rhodium/aluminum phosphide (001)
functional: r2SCAN
interface energy E_int: -0.87 J m⁻²

Pt3Si/cadmium selenide (0001)
functional: r2SCAN
interface energy E_int: 1.03 J m⁻²